An unsupported 1.18-nm-thick nanosheet with (111) faces, made of scandium trialuminide (space group Pm-3m, No. 221) (slab of 5 atomic layers, ordered O adlayer (3.5 atoms/nm²) on the top surface, 300 K, transport along [10-1]) was studied in PBEsol on rescaled r²SCAN geometries (remark: not checked against measurements), where its Sharvin conductance per unit width equals 4.96 G₀/nm, its G_ballistic/A equals 0.327 ×10¹⁵ S/m², its specific ballistic conductance (G/A) divided by its bulk value equals 0.567, its conductivity ratio σ/σ_bulk assuming equal, constant relaxation times equals 0.264 and its ballistic conductance normalized to the clean-film value in the same crystallographic direction equals 0.935.
Within PBE0-D3(BJ), the gas-phase reaction SiEt4 → SiEt3 + Et is found to have an interatomic distance from silicon to the carbon atom of the leaving ligand in the reactant of 1.884 Å, a Wiberg-Mayer bond order to the leaving group (total) of 0.88, a relaxed force constant (1/compliance constant) of the scissile bond of 272 N/m, a Σq_Bader over the atoms of the leaving ligand, reactant state of -0.70 e and a bond snapping energy (electronic, unrelaxed fragments) of 403 kJ/mol.
Within r²SCAN+rVV10, the reaction N-H* + HfI4 → N-HfI3* + HI at a full inhibitor layer of acetic acid (bound by AcOH + NH2* → C2H3O2* + NH3; 4.3 per nm²) on amorphous Si3N4 with 4.3 NH2 and 4.3 NH per nm² (1.16 nm² cell) (remark: not checked against measurements; its edge-sharing tetrahedra may be unusually reactive; one patch of a glass that a learned potential made; the slab has a lower form) is found to have an E_TS relative to the separated reactants of 0.36 eV, a barrier height measured from the adsorbed state of 1.77 eV, a change in transition-state energy due to the inhibitor (inhibited − uninhibited, most favorable site on each) of 1.71 eV, a reaction energy before product desorption, relative to the separated reactants of -0.15 eV and an overall energy change of reaction from isolated reactants to isolated products of -0.13 eV.
Hf0.5Zr0.5O2 with the monoclinic P21/c structure and dual cation substitution by La (12.5%) and Ta (12.5%) (cell and ions relaxed to zero stress, single Hf12Zr12La4Ta4O64 SQS cell) was studied in r²SCAN+rVV10 (remark: not checked against measurements), where its shortest axis of the pseudocubic unit cell equals 5.154 Å, its second-longest pseudocubic lattice parameter equals 5.276 Å and its longest cell edge in the pseudocubic setting equals 5.282 Å.
Within RPBE//rev-vdW-DF2, *H2O + *Cl → *HCl + *OH on W(110) is found to have an E_a relative to separately adsorbed reactants of 1.35 eV.
one Pt atom on suspended single-layer 1H-MoTe2 with one O substituting for Te on the upper side (at the highest point of the minimum-energy path through the sheet) was studied in r²SCAN+rVV10, where its signed height from the midplane of the layer, positive above equals -2.74 Å, its Bader charge of Pt equals -0.46 e, its Hirshfeld-partitioned spin magnetization on Pt equals 0.00 Bohr magnetons, its total spin moment of the cell equals 0 Bohr magnetons, its closest Pt–Te distance equals 2.47 Å and its sheet deformation energy equals 0.78 eV.
Within r²SCAN+rVV10, an antiparallel bilayer of SnSe2 with its upper layer shifted 5/12 of the cell's long diagonal from AbC CbA stacking (under a vertical pressure of 4 GPa, sites lettered from the bottom, anions in capitals, AbC AcB is at 1/3) (remark: not checked against measurements) is found to have an energy (enthalpy) change on going from AbC AcB to this stacking of 32.70 meV per unit cell, a spacing of the atomic planes bounding the van der Waals gap of 2.689 Å and an electrostatic potential of the top vacuum region relative to the bottom one of 42.6 mV.
rock salt GaN with Mg on 25% of the cation sites and Si on 25% of the cation sites (stress-free, one quasi-random Ga24Mg12Si12N48 cell) was studied in r²SCAN+rVV10 (remark: not checked against measurements), where its unit-cell parameter a equals 4.166 Å.